DFT results

FeCoNi6 (space group P4/mmm); PET-OMat-S (machine-learned potential); lowest optical phonon frequency at Γ (imaginary shown as negative): 151.1 cm⁻¹
cubic SnTiCa₂O₆ (space group Fm-3m, No. 225); vdW-DF-C09; lowest optical phonon frequency at Γ (imaginary shown as negative): -227.7 cm⁻¹